First-principles data

At the harmonic transition-state theory on rev-vdW-DF2 level, the reaction Ru(C2H5)Cp(CO)2* → Ru(C2H4)Cp(CO)2* + H* on Ru(10-15) precovered with 8.9 O per nm² (1.69 nm² cell) (remark: this method missed its lab check on clean surfaces' barriers; the layer rearranges into a higher form than its reference, and a lower one may exist; the layer has a lower arrangement that the search missed; the search may have missed a lower arrangement of the layer; may be too fast, as any rise to the separated fragments isn't counted; further bonds break past the saddle) shows a log10(k_1/s⁻¹), forward step, T = 200 °C of -1.1, a log10(k_1/s⁻¹), forward step, T = 300 °C of 1.3 and a log10(k_1/s⁻¹), forward step, T = 400 °C of 2.9. At the r²SCAN ΔSCF on r²SCAN+rVV10 geometries level, a C atom (bonded to 3 H and N; C-N 1.45 Å; one of 6 alike) of intact adsorbed Hf(NMe2)4 on AlN(0001) with a 3:4 ratio of adsorbed F to top-layer Al (θ = 1.00 nm⁻²) (remark: not checked against measurements; the slab has an unscreened polarization field; partly dissociated, with a bond stretched by over 18%; a bond of the surface opens) shows a C 1s core-level shift (CLS) vs. C bonded to 3 H and N in gas-phase TDMAH, averaged over 8 such atoms of 0.35 eV, an initial-state part of the C 1s shift relative to C bonded to 3 H and N in gaseous Hf(NMe2)4, a mean over 8 such atoms of 1.20 eV and a screening contribution to the C 1s CLS relative to gas-phase TDMAHf (C bonded to 3 H and N, averaged over 8 such atoms) of -0.85 eV. According to PBEsol, Ruddlesden-Popper Sr5Ti4O13 with 2 Ca for Sr in 2 formula units (lowest arrangement found, stress-free, space group Cc) (remark: not checked against measurements) has a wavenumber of the lowest-lying optic mode at the Brillouin-zone centre (44-atom cell, no LO–TO splitting) of 33 cm^-1 and a maximum zone-center optical frequency ω_max for the 44-atom cell excluding LO-TO splitting of 815 cm^-1. According to DD-PBE0 on HSE06 geometries, Na_C in diamond (C) (charge 0, spin 3/2, about Td symmetry, nucleus: C with 4 C at 1.48 to 1.55 Å, 1.48 Å from the atom with the most spin, mean of 12 alike) has an isotropic HFCC for ¹³C of -6.84 MHz, a ¹³C anisotropic hyperfine parameter b (A∥ = a + 2b) of 0.54 MHz and a spin density integrated over the atom's Voronoi cell of 0.000 electrons. According to r²SCAN on r²SCAN+rVV10 geometries, a Si atom (in C4H12NSi; bonded to 2 C and N, and to C of the surface) of reacted SiMe3(NMe2) (split into C4H12NSi (on C and Si) and CH3 (on Si)) on unterminated 4H-SiC(112̄0) surface (θ = 0.93 nm⁻²) (remark: other products may be lower) has a ground-state QTAIM charge of Si of 2.79 e, a Bader charge on core-ionised Si, counting the hole's positive charge of 1.81 e and an extra electrons in the adsorbate's Bader volumes with the core hole relative to the ground state (overestimate of charge transfer) of 0.73. At the transition-state theory on HSE06-D3(BJ)//r²SCAN+rVV10 level, the etch step (*N)2Si(OH)2 + H2O(g) + H2O(g) → (*N)Si(OH)3 + *NH + H2O(g) (H2O breaking the Si-N back bond, with a second H2O as the proton's relay; once the site has reacted with 1 H2O) on β-Si3N4(10-10) with 4.5 NH2 and 4.5 NH per nm² (1.32 nm² cell) (remark: r2SCAN+rVV10 missed its lab check on barriers) shows a log10 k (k in s⁻¹, reaction from the adsorbed state, 25 °C) of -33.4, a log10 k (k in s⁻¹, reaction from the adsorbed state, 250 °C) of -14.3 and a log10 k (k in s⁻¹, reaction from the adsorbed state, 600 °C) of -4.2. At the ωB97X-D3(BJ) level, the gas-phase ligand-exchange reaction Ti(CH₃)₃F + Al(CH₃)₃ → Ti(CH₃)₄ + Al(CH₃)₂F shows an entropy change of the reaction at 298 K and 1 bar of 1.0 J/(mol K) and a change in zero-point energy on reaction of -3.4 kJ/mol. According to ωB97M-V/SMD//B3LYP-D4, the Ge–N bond-breaking step in wet etching of surface-oxidized germanium nitride by aqueous HF with H₃O⁺ (GeF₃-NH₂ cluster) (associative mechanism, 3 additional explicit waters, preformed etchant complex at 1 mol/L) (remark: this method missed its lab check) has a relative electronic energy of the pre-reactive complex (separated reactants set to zero) of -33.4 kJ/mol, an E_el(TS1) − E_el(separated reactants) for Ge–F bond formation with H transfer of -28.7 kJ/mol, an electronic energy of the first intermediate (adduct) relative to the separated reactants of -83.3 kJ/mol, an electronic energy ΔE of the second TS (transfer of H) measured from the separated reactants of -79.0 kJ/mol, an electronic energy of the second reaction intermediate (adduct) measured from the reactants at infinite separation of -126.0 kJ/mol and an E_rel(TS3) vs. separated reactants, Ge-O forming, one H transferred of -116.2 kJ/mol. At the HSE06 level, V_O with 2 added F near the a-HfO₂/a-SiO₂ interface (a-HfO₂ side of interface 1, d = 2.7 Å) (remark: one site in one model; one charge is only metastable; the glass itself may hold the carrier; includes a wider rearrangement of the stack; this method missed its lab check) shows an ε(+1/0) − E_VBM, a-HfO₂ of -0.18 eV. According to PBEsol on HSE06 geometries, N on O's site next to interstitial H in MgO (Fm-3m) (charge +1, spin 1/2, about Cs symmetry, nucleus: O with 6 Mg at 2.05 to 2.12 Å, 3.0 Å from the atom with the most spin, mean of 2 alike) has a Fermi contact hyperfine coupling a_iso of ¹⁷O of -0.11 MHz, an electron–nuclear dipolar coupling constant T for ¹⁷O (A∥ = A_iso + 2T) of -3.25 MHz, a ¹⁷O quadrupole coupling constant of -0.31 MHz and a spin density integrated over the atom's Voronoi cell of 0.019 electrons. According to optB88-vdW//rev-vdW-DF2, the formation of SiHCl₂* and Cl* from SiHCl₃* on the Co/Si-terminated CoSi(100) slab with PF₃ preadsorbed at a surface density of 4.3 nm⁻² (in-plane cell area 1.17 nm²) (remark: the same calculation in rev-vdW-DF2 missed its lab check on clean surfaces' barriers; the saddle has no imaginary mode on a rigid slab; an earlier saddle may be higher) has a reverse barrier referenced to the products adsorbed separately of 1.76 eV and a saddle-point energy with respect to the gaseous reactant of 0.57 eV. According to PBEsol, WC (P-6m2) (WC-type structure, in tension along [0001], other stresses relaxed) has a true stress at 1% tensile strain of 8.95 GPa, a true stress at 2.5% tensile strain of 21.5 GPa, a true stress at 5% tensile strain of 40.2 GPa, a true stress at 7.5% tensile strain of 56.2 GPa, a true stress at 10% tensile strain of 69.9 GPa and a true stress at 12.5% tensile strain of 81.7 GPa. At the RPBE//rev-vdW-DF2 level, the reaction HCN* → CH* + N* on Si/Ti-terminated Ti5Si3(0001) (remark: not checked against measurements; the program warned about an electronic state; an adsorbed atom has sunk below the surface) shows a surface reaction energy ΔE, each adsorbate in its own cell of -1.87 eV. At the RPBE//r²SCAN+rVV10 level, the ligand transfer F* + B(CH3)3 → CH3* + BF(CH3)2, which hands CH3 to a top Al atom (originally bonded to 5 F) on alpha-AlF₃(112̄0) (surface area of 1.39 nm² per cell) (remark: r2SCAN+rVV10 missed its lab check on barriers) shows a barrier height measured from the adsorbed state of 0.24 eV, a saddle-point energy relative to the separated reactants of 0.74 eV and a reverse barrier from the adsorbed products of 0.22 eV. At the r²SCAN on r²SCAN+rVV10 geometries level, a surface Ni atom (bonded to H and 4 Si, and to Si of the adsorbate; 0.1 Å above the adsorbate-free surface's top heavy atom) beside intact adsorbed SiH2(NHtBu)2 on pristine NiSi(010) in the Pnma setting with b as the smallest lattice parameter (θ = 0.44 nm⁻²) (remark: the thin slab distorts; the surface is metastable, as it has a lower form) shows a ground-state QTAIM charge of Ni of -0.45 e and a Bader charge on core-ionised Ni, counting the hole's positive charge of -0.06 e. According to r²SCAN+rVV10//rev-vdW-DF2, the Si₃H₈* → SiH₃SiH₂SiH₂* + H* step on IrSi(011) with Si termination, axes b < a < c, and 8.9 Cl per nm² preadsorbed (in-plane cell area 1.57 nm²) (remark: the same calculation in rev-vdW-DF2 missed its lab check on clean surfaces' barriers; the saddle has no imaginary mode on a rigid slab; DFT didn't follow the whole path; it binds differently on the clean surface; the clean surface's value is doubtful) has a change in transition-state energy from the clean surface, with both energies relative to the gas of 0.65 eV. According to CCSD(T)//ωB97X-D3(BJ), the gas-phase ion-pair formation e⁻ + SeCl(OtBu) → Se(OtBu)⁺ + Cl⁻ + e⁻ (remark: not checked against measurements) has a minimum energy thermochemically required for the reaction at 0 K of 7.33 eV. At the TASK on r²SCAN geometries level, Si3Ge (P-4m2) with Te on 3.12% of the Ge sites (3.8×10²⁰ cm⁻³) (ordered alloy, periodic array of neutral dopants, at the undoped r2SCAN lattice, no spin-orbit coupling) (remark: the same calculation in HSE06 missed its lab check) shows a calculated ΔE_g (undoped host, same electron density, jellium background) of -0.025 eV. At the PBEsol on HSE06 geometries level, the Al_Hf–Ga_Hf pair in HfZrO₄ (Pc) (polar orthorhombic phase, Hf and Zr in alternate (001) planes, charge -1, spin 1/2, about C1 symmetry, nucleus: Ga with 4 O at 1.90 to 1.96 Å, part of the defect, 2.76 Å from the atom with the most spin) (remark: this charge is never the stable one; the isotropic part lacks core polarization) shows an isotropic hf interaction constant a of ⁶⁹Ga of -11.8 MHz and an anisotropic part (A∥ − a_iso)/2 of the ⁶⁹Ga hyperfine interaction of 0.42 MHz. According to r²SCAN, an O atom (bonded to 3 In; to 4 In without the defect; 3.32 Å from the defect) at an O vacancy holding two H (charge 0; as two H on metals; the missing O was bonded to 1 In, 2 Ga and 1 Zn; nearest metals Ga at 1.7 Å, Zn at 1.8 Å, In at 2.2 Å, Ga at 3.1 Å and In at 3.7 Å) in a-InGaZnO (In:Ga:Zn = 2:1:1) (remark: such values missed their lab check; a learned potential made the glass) has a C_Q(¹⁷O) of 3.04 MHz and an asymmetry η_Q of the quadrupole coupling tensor of 0.49. At the rev-vdW-DF2 level, the band of the bend of OH bonded to two Hf (the 3rd highest in wavenumber of 4 such; 4 modes per cell) at the reacting site after the step O-H* + HfCl4 → O-HfCl3* + HCl on hydroxylated m-HfO₂(001) with 7.6 bridging OH/nm² (in-plane cell area of 1.1 nm²) (remark: not checked against measurements; the product may have lower forms) shows an IR band intensity per simulation cell (electric field along the surface normal) of 21 km/mol. According to RPBE, BeTe (F4̄3m) (sheared along [11̄0] on (111), cell otherwise free to relax) (remark: not checked against measurements) has an engineering shear strain at peak shear stress of 36.8 %. According to r²SCAN-D4/SMD//B3LYP-D4, H₃PO₄-promoted hydrolytic Ge-H bond rupture in the Ge(SiH₃)₃-H cluster of SiGe in water (3 more waters included explicitly, 1 mol dm⁻³ etchant, proceeds directly with no adduct) (remark: this method missed its lab check) has a ΔG_RC relative to isolated reactants (T = 25 °C) of 34.0 kJ/mol, an activation free energy ΔG‡ for Ge–H scission with Ge–O bond formation and H transfer at 25 °C (referenced to infinitely separated reactants) of 140.6 kJ/mol and a ΔG of the product complex vs. separated reactants (25 °C) of 38.8 kJ/mol. According to HSE06, the Mo_In–Fᵢ pair in bixbyite In₂O₃ (charge 0, spin 1, on the In site with 6 O at a mean 2.19 Å, about C1 symmetry, nucleus: F with 1 Mo at 2.07 Å, 2 In at 2.23 to 2.31 Å and 2 O at 2.33 to 2.37 Å, part of the defect, 2.07 Å from the atom with the most spin) (remark: in a test radical the isotropic part was over 25% off the all-electron value) has an isotropic part of the fluorine-19 hyperfine coupling of 4.79 MHz and a ¹⁹F dipolar hyperfine coupling T (A∥ = A_iso + 2T) of 12.7 MHz. According to r²SCAN+rVV10, Pd_Mg in Mg₃CdTe₄ (P4̄3m) (ordered alloy) has a nearest-neighbour Pd–Te distance, charge state -1 of 2.69 Å, a distance of the Pd atom from the lattice site, charge -1 of 0.00 Å, a nearest-neighbour Pd–Te distance, charge state -2 of 2.67 Å and a distance of the Pd atom from the lattice site, charge -2 of 0.02 Å. According to r²SCAN+rVV10, HfO₂:La (Pca2₁, 12.5% cation-site substitution, 3.12% of O sites vacant for charge balance) ((111)-oriented film at 0% epitaxial strain, biaxial, one Hf₂₈La₄O₆₂ special quasirandom structure, uniform switching through the Pbcm phase, oxygen ions passing through the cation planes) (remark: not checked against measurements; includes an atom's hop to another site) has a polarization switching barrier of 188.3 meV per formula unit, an energy of the polarization-reversed state with respect to the starting state, for a fixed dopant arrangement of 56.4 meV per formula unit, a switched charge density along c divided by two (P_s) of 73.9 μC/cm2 and an out-of-plane P_s of 42.8 μC/cm2. At the LDA level, a bilayer of GaSe-type Ga2SSe (S-Ga-Ga-Se from the bottom) on ZrS2 sliding from AbC AccA to AbC BaaB stacking (anion positions in capital letters, lowest plane first, strained to remove the lattice mismatch) (remark: not checked against measurements) shows a unit cell length a of 3.614 Å, a change in the vacuum-to-vacuum electric potential difference, top minus bottom of -86.7 mV, a switchable 2D polarization (half the absolute change in out-of-plane dipole moment per unit area) of 0.384 pC/m, a ΔE_s per unit cell, starting from AbC AccA stacking of 23.70 meV per unit cell, an area-normalised sliding barrier out of AbC AccA stacking of 2.095 meV/Å^2 and a ΔE_s per unit cell, starting from AbC BaaB stacking of 4.83 meV per unit cell. According to LDA, the tetragonal polymorph of HfO₂ (P42/nmc) with 6.25% of its cation sites taken by Sc and 6.25% by V (relaxed lattice parameters and positions (zero stress), one Hf₂₈Sc₂V₂O₆₄ SQS, no configurational averaging) (remark: not checked against measurements; the tetragonal cell is distorted, and is tetragonal only on average) has a pseudocubic lattice parameter, shortest axis of 5.000 Å, a second-longest pseudocubic lattice parameter of 5.014 Å and a longest pseudocubic lattice parameter of 5.107 Å. According to rev-vdW-DF2//r²SCAN+rVV10, the reaction O-H* + Zr(NMe2)4 → O-Zr(NMe2)3* + HNMe2 (first ligand exchange) on amorphous InGaZnO₄ with 6.9 × 10¹⁴ OH groups/cm² (in-plane supercell area of 1.16 nm²) (remark: not checked against measurements; crowded by its periodic images; one patch of a glass that a learned potential made) has a binding energy of the reactant to the surface (negative if bound) of -2.42 eV. At the HISS level, C on Si's site next to Ge on Si's site in α-quartz SiO2 (P3221) (net spin 1 μB at charge -1 and 0 μB at charge -2) (remark: one charge is never the lowest (negative U); the same atoms are lower as another defect) shows a mass-weighted structural difference ΔQ = (Σ m_i ΔR_i²)^½ between charge states -1 and -2 of 4.58 amu^½ Å and a largest atomic displacement between the -1 and -2 charge states of 0.43 Å. At the LAK on r²SCAN geometries level, an O atom (bonded to 2 In and 1 Ga; 3.84 Å from the defect) at interstitial H (charge +1; as a hydroxyl; nearest metals Ga at 2.5 Å, In at 2.7 Å, In at 2.9 Å, Zn at 3.1 Å and Ga at 3.1 Å) in a-InGaZnO (In:Ga:Zn = 2:3:1) (remark: such values missed their lab check; a learned potential made the glass) shows a C_Q(¹⁷O) of 4.65 MHz. According to r²SCAN, the C_O–Hᵢ pair in alpha-Al₂O₃ (R3̄c) (spin-polarized, total moment 1 μB at charge state -2 and 0 μB at charge state -3) (remark: one charge is never the lowest (negative U); the pair isn't bound at some charges; the carrier changes its orbital on the way; from an extrapolated curve; such barriers missed their lab check, and real ones can be far lower) has a classical thermal barrier for hole capture from the 1D configuration-coordinate model, starting charge state -3 of 0.76 eV.